First-principles data

Calculations on the (11-20) surface of CoAg₃Cu₂ (P3m1) (t_film = 4.1 Å) with DFT (r2SCAN) yield a work function Φ of 4.28 eV.